DFT results

[PBE] Hf2CrN3 [P-3m1, trigonal], point defect Zr(Hf), dopant: Zr, 25%: electronic DOS in a window of about ±0.4 eV centered on the Fermi energy = 0.324 states/eV per atom, DOS spin polarization near EF = -9.09 %, net μ_spin per cell = 4.019 μ_B, largest local magnetic moment (spin contribution) = 1.859 μ_B
[r2SCAN] RhO2 [P42/mnm]: electronic DOS in a window of about ±0.4 eV centered on the Fermi energy = 0.564 states/eV per atom
[PBE+D3(BJ)] TiPt2Se6 [P-3m1, trigonal], point defect Vac(Pt)^{0}, 36-atom supercell: electronic DOS in a window of about ±0.4 eV centered on the Fermi energy = 0.412 states/eV per atom
[rSCAN] Si2CGe [P3m1, trigonal]: electronic DOS in a window of about ±0.4 eV centered on the Fermi energy = 0.189 states/eV per atom
[r2SCAN] Zr4MoC5 [R-3m, rhombohedral], point defect Se(C) (site 3 of 3), dopant: Se, 20%: electronic DOS in a window of about ±0.4 eV centered on the Fermi energy = 0.434 states/eV per atom
[PBE] Ga4N3As [Amm2, orthorhombic]: electronic DOS in a window of about ±0.4 eV centered on the Fermi energy = 0.076 states/eV per atom
[AM05] YAl2 [Fd-3m, cubic] (remark: doubtful): electronic DOS in a window of about ±0.4 eV centered on the Fermi energy = 0.505 states/eV per atom
[WC] Mg5Zn [P2/m, monoclinic], point defect Li(Zn), 1/4 substitution: electronic DOS in a window of about ±0.4 eV centered on the Fermi energy = 0.360 states/eV per atom
[GFN1-xTB (tight binding)] Mo3ReS8 [Pmm2, orthorhombic], point defect Se(S) (site 1 of 4), 1/16 substitution (remark: doubtful: it relaxed to a cell whose proportions differ from the given one's by over 8%): electronic DOS in a window of about ±0.4 eV centered on the Fermi energy = 0.240 states/eV per atom
[PBEsol] Fe2O3 [R-3c, rhombohedral], point defect Vac(O)^{0}, 40-atom supercell: electronic DOS in a window of about ±0.4 eV centered on the Fermi energy = 0.788 states/eV per atom, DOS spin polarization near EF = -66.67 %, net μ_spin per cell = 18.12 μ_B, largest local magnetic moment (spin contribution) = 1.799 μ_B
[PBEsol] CuO, sheet (remark: doubtful: the average over energy may be far from the value at the Fermi level itself, and can even change the other way): electronic DOS in a window of about ±0.4 eV centered on the Fermi energy = 0.451 states/eV per atom
[r2SCAN] C15 HfV2, point defect Ta(V), 1/16 substitution (remark: doubtful): electronic DOS in a window of about ±0.4 eV centered on the Fermi energy = 1.598 states/eV per atom
[vdW-DF2] Li2RhPtGa4 [R-3m, rhombohedral]: electronic DOS in a window of about ±0.4 eV centered on the Fermi energy = 0.317 states/eV per atom
[rSCAN] LuGa3 [Pm-3m, cubic] (remark: doubtful: the k-mesh, or the interpolation on it, may be too coarse): electronic DOS in a window of about ±0.4 eV centered on the Fermi energy = 0.331 states/eV per atom
[vdW-DF-cx] WMoC [P21212, orthorhombic]: electronic DOS in a window of about ±0.4 eV centered on the Fermi energy = 0.532 states/eV per atom
[PBEsol] Ru3IrO8 [C2/m, monoclinic]: electronic DOS in a window of about ±0.4 eV centered on the Fermi energy = 0.545 states/eV per atom
[WC] ordered Sn0.5Ge0.25Si0.25 [P3m1, trigonal], point defect Sn(Ge)^{0} (next to 1 Ge and 3 Sn), 32-atom supercell: electronic DOS in a window of about ±0.4 eV centered on the Fermi energy = 0.134 states/eV per atom
[rev-vdW-DF2] HgTl2C2 [P-3m1, trigonal]: electronic DOS in a window of about ±0.4 eV centered on the Fermi energy = 0.520 states/eV per atom
[PBE] MoReS4 [Pmma, orthorhombic]: electronic DOS in a window of about ±0.4 eV centered on the Fermi energy = 0.416 states/eV per atom
[PBEsol] VNbC2 [R-3m, rhombohedral]: electronic DOS in a window of about ±0.4 eV centered on the Fermi energy = 0.463 states/eV per atom
[PBEsol] PtNiCuAl3 [R3m], Fe substituting for Ni, 1 in 4: electronic DOS in a window of about ±0.4 eV centered on the Fermi energy = 0.551 states/eV per atom, DOS spin polarization near EF = -17.40 %, net μ_spin per cell = 2.974 μ_B, largest local magnetic moment (spin contribution) = 2.740 μ_B
[PBE] Sr2HfRuO6 [I4/m, tetragonal]: electronic DOS in a window of about ±0.4 eV centered on the Fermi energy = 0.284 states/eV per atom, DOS spin polarization near EF = -69.80 %, largest local magnetic moment (spin contribution) = 1.333 μ_B
[PBE] NbPS [Immm], neutral P interstitial, 30-atom cell: electronic DOS in a window of about ±0.4 eV centered on the Fermi energy = 0.460 states/eV per atom
[r2SCAN] RuCuAl4 [P4/mmm, tetragonal], point defect Vac(Al)^{0}, 24-atom supercell: electronic DOS in a window of about ±0.4 eV centered on the Fermi energy = 0.340 states/eV per atom
[PBEsol] TiIrO4 [P-421m], neutral Ir vacancy, 24-atom cell: electronic DOS in a window of about ±0.4 eV centered on the Fermi energy = 0.481 states/eV per atom
[vdW-DF2] WTiS2Te2 [P-6m2]: electronic DOS in a window of about ±0.4 eV centered on the Fermi energy = 0.540 states/eV per atom, DOS spin polarization near EF = 7.50 %, largest local magnetic moment (spin contribution) = 0.297 μ_B
[vdW-DF2] Ti4Mo4C5 [Cm], neutral Ti vacancy (site 1 of 3), 26-atom cell: electronic DOS in a window of about ±0.4 eV centered on the Fermi energy = 0.575 states/eV per atom
[r2SCAN] Sn4Si4C5Ge3 [Pm, monoclinic], point defect Vac(Si)^{0} (site 2 of 4), 32-atom supercell: electronic DOS in a window of about ±0.4 eV centered on the Fermi energy = 0.150 states/eV per atom
[PBE] MnFe2Co4Ni5 [Pmmm], Cu substituting for Co (next to 4 Fe and 8 Ni), 25% Cu: electronic DOS in a window of about ±0.4 eV centered on the Fermi energy = 0.982 states/eV per atom, DOS spin polarization near EF = -22.54 %, net μ_spin per cell = 15.05 μ_B, largest local magnetic moment (spin contribution) = 2.763 μ_B
[PBEsol] KRbCrF6 [F-43m, cubic] (remark: doubtful): electronic DOS in a window of about ±0.4 eV centered on the Fermi energy = 0.424 states/eV per atom, DOS spin polarization near EF = 100 %
[AM05] WN [P63mc, hexagonal], (10-10) facet, 7.5 Å thick film (remark: doubtful: the cells may differ in a second way, such as a distortion that only some of them made, so their differences needn't come from the stated change): electronic DOS in a window of about ±0.4 eV centered on the Fermi energy = 0.581 states/eV per atom
[vdW-DF-cx] ordered Hf0.5Ti0.5Si2 [P21/m, monoclinic], point defect Vac(Hf)^{0}, 24-atom supercell: electronic DOS in a window of about ±0.4 eV centered on the Fermi energy = 0.301 states/eV per atom